With revPBE, we obtain for Be3Sn in P-6m2, No. 187 a density of states within about 0.2 eV of the Fermi level of 0.455 states/eV per atom and a mean Fermi velocity of 7.244 10⁵ m/s.
Calculations on AgCuPtSn in F-43m, No. 216 with PBEsol yield a density of states within about 0.2 eV of the Fermi level of 0.326 states/eV per atom and a mean Fermi velocity of 10.08 10⁵ m/s.
With r2SCAN, we obtain for SiSn in Fm-3m, No. 225 a density of states within about 0.2 eV of the Fermi level of 0.512 states/eV per atom, a mean Fermi velocity of 12.92 10⁵ m/s and an energy relative to the R3m structure of 212.0 meV/atom.
Calculations on MnCoNi2 in F-43m with revPBE yield a density of states within about 0.2 eV of the Fermi level of 1.393 states/eV per atom, a mean Fermi velocity of 1.543 10⁵ m/s, a spin polarisation near the Fermi level of -60.11 % and a largest spin moment on one atom of 3.166 μB.